Calculated properties

cleavage of the Ge–Ge bond in the Ge cluster model GeH(GeH3)2-GeH3 by aqueous NH2O⁻, extra explicit H2O: 3, etchant: 1 mol/L, pathway: direct, no adduct by LC-ωPBE-D3(BJ)/SMD//B3LYP-D4 (remark: this method missed its lab check; the change with temperature is unreliable; ωB97M-V's barriers for Ge and SiGe are far above those from measured etch rates) => lg(k/s⁻¹) per bond from Eyring theory at 80 °C and c(etchant) = 1 mol/L -8.8
H2F3⁻ attack on Si(OH)F2-OH in aqueous solution with Si–O bond cleavage, 3 additional explicit water molecules, 1 M etchant, associative mechanism by PBE0-D3(BJ)/SMD//B3LYP-D4 (remark: this method missed its lab check; the change with temperature is unreliable) => lg(k/s⁻¹) per bond from Eyring theory at 80 °C and c(etchant) = 1 mol/L 7.2
cleavage of the Si–Si bond in the Si cluster model SiH2F-SiH3 by aqueous F⁻, 3 additional explicit water molecules, 1 M etchant, associative mechanism by DLPNO-CCSD(T)/CBS//B3LYP-D4 plus ωB97M-V/SMD solvation (remark: this method missed its lab check; the change with temperature is unreliable; rough, as its top isn't a saddle) => lg(k/s⁻¹) per bond from Eyring theory at 80 °C and c(etchant) = 1 mol/L 1.9
Al–O bond cleavage in the aluminum silicate cluster model [Al(OH)3–OSi(OH)3]⁻ by aqueous HCl, 3 extra explicit H2O, [preassociated etchant] = 1 M, via initial coordination of the entering group to the metal by LC-ωPBE-D3(BJ)/SMD//B3LYP-D4 (remark: this method missed its lab check; the change with temperature is unreliable; the metal has fewer neighbors than in many solids, so may react far more easily than its film; the metal may hold too few waters; ωB97M-V's barriers on metals are below measured ones; forms with a further bridge, which can be much lower, were left out) => log10(k_Eyring/s⁻¹) per bond at 80 °C with 1 mol/L pre-associated etchant 5.7